Simulation summary

Compound, Space group, System, Method, "Distance r from the core center, most stable site [Å]"
tungsten, #229, "1/2⟨111⟩ edge dislocation with an C interstitial, b = 1/2⟨111⟩, line direction ⟨112⟩, slip plane (110), defect spacing of 7.7 Å along the line", DFT-PBEsol, 1.5